First-principles data

hexagonal Sn₃Ga₃In (space group P6₃/m), 119Sn Mössbauer spectroscopy by r2SCAN meta-GGA → isomer shift against CaSnO3 or SnO2 (Sn) 2.87 mm/s, quadrupole splitting (Sn) -0.26 mm/s, field gradient Vzz (Sn) 2.78 ×10²¹ V/m², field gradient's asymmetry (Sn) 0.97
clerite (MnSb₂S₄) by r2SCAN meta-GGA → mean spins with what they induce (Mn) 5 μB